r2SCAN meta-GGA run on Nb5Pd (space group Cmmm) finished: enthalpy of formation = -0.10 eV atom⁻¹
r2SCAN+rVV10 run on CsGeS3Y (space group P21/m) finished: enthalpy of formation = -1.56 eV atom⁻¹